Calculated properties

* ion-pair production in the gas phase (e + IrOBr → IrBr⁺ + O⁻ + e): B2GP-PLYP-D3(BJ)//ωB97X-D3(BJ) (remark: not checked against measurements) thermodynamic threshold (T = 0 K) 12.94 eV
* gas-phase electron–GeCl(OH) collision process yielding the Ge(OH)⁺ fragment ion, a neutral Cl atom and 2 free electrons: ωB97M-V//ωB97X-D3(BJ) (remark: not checked against measurements) thermodynamic threshold (T = 0 K) 11.07 eV
* the gas-phase dissociative ionization e⁻ + MoO(OH)2 → Mo(OH)2 + O⁺ + 2 e⁻: PBE0-D3(BJ)//ωB97X-D3(BJ) (remark: not checked against measurements; a ground state's spin is unsure) thermodynamic threshold (T = 0 K) 20.34 eV
* Cl⁻ production by DEA to gas-phase MoO₂ClI with MoO₂I as the neutral fragment: ωB97M-V//ωB97X-D3(BJ) (remark: not checked against measurements) thermodynamic threshold (T = 0 K) 0.53 eV
* the gas-phase ion-pair formation e⁻ + i-C3F7OCH3 → CF3CF(O)CF3⁻ + CH3⁺ + e⁻, parent molecule: heptafluoroisopropyl methyl ether: PBE0-D3(BJ)//ωB97X-D3(BJ) (remark: not checked against measurements) thermodynamic threshold (T = 0 K) 9.41 eV
* electron-impact fragmentation of WH₂Cl gas into a rearranged WH₂⁺ cation and the atomic anion Cl⁻: CCSD(T)//ωB97X-D3(BJ) (remark: not checked against measurements) thermodynamic threshold (T = 0 K) 9.09 eV
* TaCl₃(O₂CH)⁻ + Cl dissociation channel of electron attachment to an isolated TaCl₄(O₂CH) molecule: ωB97M-V//ωB97X-D3(BJ) (remark: not checked against measurements; a ground state's spin is unsure) thermodynamic threshold (T = 0 K) 2.00 eV
* gas-phase ion-pair formation e⁻ + NbCl4(SMe) → NbCl3(SMe)⁺ + Cl⁻ + e⁻: PBE0-D3(BJ)//ωB97X-D3(BJ) (remark: not checked against measurements) thermodynamic threshold (T = 0 K) 6.88 eV
* the gas-phase dissociative ionization e⁻ + TaHF → TaF⁺ + H + 2 e⁻: ωB97M-V//ωB97X-D3(BJ) (remark: not checked against measurements; a ground state's spin is unsure) thermodynamic threshold (T = 0 K) 10.43 eV
* gas-phase EI fragmentation pathway AlFBr + e⁻ → AlBr + F⁺ + 2e⁻: CCSD(T)//ωB97X-D3(BJ) (remark: not checked against measurements) thermodynamic threshold (T = 0 K) 21.98 eV
* the gas-phase ion-pair formation e⁻ + SiMe3(acac) → SiMe2(acac)⁺ + CH3⁻ + e⁻, acac: acetylacetonato: ωB97M-V//ωB97X-D3(BJ) (remark: not checked against measurements) thermodynamic threshold (T = 0 K) 7.21 eV
* gas-phase dissociative ionization e⁻ + AlH(NEtMe) → AlH⁺ + NEtMe + 2 e⁻: CCSD(T)//ωB97X-D3(BJ) (remark: not checked against measurements) thermodynamic threshold (T = 0 K) 10.75 eV
* gas-phase dissociative electron attachment e⁻ + FeCp(CO) → Fe(CO) + Cp⁻: r2SCAN-D4//ωB97X-D3(BJ) (remark: not checked against measurements; a ground state's spin is unsure) thermodynamic threshold (T = 0 K) 2.34 eV
* ion-pair production in the gas phase (e + WHF → WH⁺ + F⁻ + e): CCSD(T)//ωB97X-D3(BJ) (remark: not checked against measurements) thermodynamic threshold (T = 0 K) 10.23 eV
* the gas-phase dissociative electron attachment e⁻ + RuFCl → RuCl⁻ + F: r2SCAN-D4//ωB97X-D3(BJ) (remark: not checked against measurements) thermodynamic threshold (T = 0 K) 3.62 eV
* gas-phase dissociative electron attachment e⁻ + PMe2(OtBu) → PMe2 + OtBu⁻: B2GP-PLYP-D3(BJ)//ωB97X-D3(BJ) (remark: not checked against measurements) thermodynamic threshold (T = 0 K) 1.84 eV
* the gas-phase dissociative ionization e⁻ + SbEt → Sb⁺ + C2H5 + 2 e⁻: r2SCAN-D4//ωB97X-D3(BJ) (remark: not checked against measurements; an atom's spin-orbit lowering may be too small) thermodynamic threshold (T = 0 K) 10.67 eV
* gas-phase dissociative ionization e⁻ + Pd(PMe3) → Pd⁺ + PMe3 + 2 e⁻: PBE0-D3(BJ)//ωB97X-D3(BJ) (remark: not checked against measurements) thermodynamic threshold (T = 0 K) 10.39 eV
* gas-phase ion-pair formation e⁻ + BMeCl2 → BMeCl⁺ + Cl⁻ + e⁻: r2SCAN-D4//ωB97X-D3(BJ) (remark: not checked against measurements) thermodynamic threshold (T = 0 K) 8.30 eV
* gas-phase dissociative ionization e⁻ + SbHMe2 → SbMe2 + H⁺ + 2 e⁻: PBE0-D3(BJ)//ωB97X-D3(BJ) (remark: not checked against measurements) thermodynamic threshold (T = 0 K) 16.35 eV
* gas-phase dissociative electron attachment e⁻ + GeEtCl2 → GeEtCl⁻ + Cl: ωB97M-V//ωB97X-D3(BJ) (remark: not checked against measurements) thermodynamic threshold (T = 0 K) 1.62 eV
* gas-phase dissociative electron attachment e⁻ + BH2(SMe) → BH2⁻ + SMe: CCSD(T)//ωB97X-D3(BJ) (remark: not checked against measurements; a ground state's spin is unsure) thermodynamic threshold (T = 0 K) 4.49 eV
* the gas-phase dissociative electron attachment e⁻ + GaCl3(OH2) → GaCl2(OH2) + Cl⁻: PBE0-D3(BJ)//ωB97X-D3(BJ) (remark: not checked against measurements) thermodynamic threshold (T = 0 K) 0.73 eV
* gas-phase dissociative ionization e⁻ + SiH(NMe2)2 → Si(NMe2)2⁺ + H + 2 e⁻: CCSD(T)//ωB97X-D3(BJ) (remark: not checked against measurements) thermodynamic threshold (T = 0 K) 9.35 eV
* dissociative electron ionisation of isolated Zn(O₂CH)₂ (products: Zn(O₂CH), rearranged O₂CH⁺, 2 e⁻): r2SCAN-D4//ωB97X-D3(BJ) (remark: not checked against measurements) thermodynamic threshold (T = 0 K) 11.98 eV
* ion-pair production in the gas phase (e + SOCl → SCl⁺ + O⁻ + e): r2SCAN-D4//ωB97X-D3(BJ) (remark: not checked against measurements) thermodynamic threshold (T = 0 K) 12.99 eV
* H⁺ + In + 2e⁻ channel in the electron ionization of gas-phase InH: ωB97M-V//ωB97X-D3(BJ) (remark: not checked against measurements) thermodynamic threshold (T = 0 K) 15.93 eV
* the gas-phase dissociative electron attachment e⁻ + GaMe2(iBu) → GaMe(iBu) + CH3⁻: PBE0-D3(BJ)//ωB97X-D3(BJ) (remark: not checked against measurements) thermodynamic threshold (T = 0 K) 3.18 eV
* gas-phase dissociative ionization e⁻ + c-C4F8 → c-C4F7 + F⁺ + 2 e⁻, parent molecule: octafluorocyclobutane: ωB97M-V//ωB97X-D3(BJ) thermodynamic threshold (T = 0 K) 22.30 eV
* gas-phase dissociative ionization e⁻ + EtCpH → C6H7⁺ (SMILES [CH2]C1=CC=CC1) + CH3 + 2 e⁻, parent molecule: 1-ethylcyclopentadiene: ωB97M-V//ωB97X-D3(BJ) thermodynamic threshold (T = 0 K) 9.86 eV
* the gas-phase dissociative ionization e⁻ + MoO2H → Mo(O)H⁺ + O + 2 e⁻: B2GP-PLYP-D3(BJ)//ωB97X-D3(BJ) (remark: not checked against measurements) thermodynamic threshold (T = 0 K) 14.51 eV
* gas-phase ion-pair formation e⁻ + Al(allyl) → Al⁺ + allyl⁻ + e⁻: ωB97M-V//ωB97X-D3(BJ) (remark: not checked against measurements) thermodynamic threshold (T = 0 K) 7.92 eV